r²SCAN run on Ge4 Hf1 Pt4 Zr2 (No. 71) finished: cell volume per atom = 17.1 A^3/atom